Compound	Symmetry	Case	Functional	Remark	Principal ¹¹B hyperfine value (smallest in size) [MHz]	Principal ¹¹B hyperfine value (middle in size) [MHz]	Principal ¹¹B hyperfine value (largest in size) [MHz]	Core-polarization part of the isotropic ¹¹B hyperfine coupling [MHz]
BN	F-43m	vacancy of B next to interstitial H, charge -1, spin 1/2, about Cs symmetry, nucleus: B with 4 N at 1.53 to 1.58 Å, 1.53 Å from the atom with the most spin, mean of 2 alike	HSE06	in a test radical the isotropic part was over 25% off the all-electron value	-12.4	-20.8	-21.6	1.86
4H-SiC	P63mc	B on Si's site next to vanadium (V, which isn't a vacancy) on Si's site, 4H polytype, charge -1, spin 1/2, on the hexagonal site of Si and the quasi-cubic site of Si, about C1 symmetry, nucleus: B with 4 C at 1.73 to 1.79 Å, part of the defect, 3.0 Å from the atom with the most spin	HSE06	in a test radical the isotropic part was over 25% off the all-electron value	17.3	17.7	22.6	-0.97